Computed values

An O vacancy (charge +1; the missing O was bonded to 2 In, 1 Ga and 1 Zn; nearest metals Zn at 1.7 Å, Ga at 1.9 Å, In at 2.3 Å, In at 2.7 Å and Zn at 3.8 Å) in amorphous InGaZnO4 of low density (5.53 g/cm³) was studied in HSE06 on r²SCAN geometries (remark: not checked against measurements; a learned potential made the glass; this form is never the stable one in HSE06), where its standard deviation of the whole ESR pattern from In, Ga and H hyperfine splittings equals 11.0 mT, its standard deviation of the whole ESR pattern from In, Ga and H hyperfine splittings (without the nucleus that adds most) equals 8.1 mT and its participation ratio of the spin (as a share of a cell of about 170 atoms) equals 0.043.